crystal	space group	system	method	result
Mg2Zn3S5	Imm2	(100) surface, 5.8 Å film	DFT-r2SCAN	γ_surf 0.62 J/m^2
Mg2InN	R-3m, #166	-	PET-OMat-S (machine-learned potential)	enthalpy of formation -0.50 eV/atom